First-principles data

Q: What does SCAN give for MnPdNiGa in I-4m2, #119 (biaxially strained by -1% in the (001) plane)?
A: The density of states within about 0.2 eV of the Fermi level is 0.308 states/eV per atom, the mean Fermi velocity is 6.369 10⁵ m/s, the spin polarisation near the Fermi level is 1.82 % and the largest spin moment on one atom is 3.776 μB.

Q: What does GGA-PBEsol give for Ti2ZrSe2Te4 in P3m1, #156 (biaxially strained by -0.8% in the (0001) plane)?
A: The density of states within about 0.2 eV of the Fermi level is 0.642 states/eV per atom.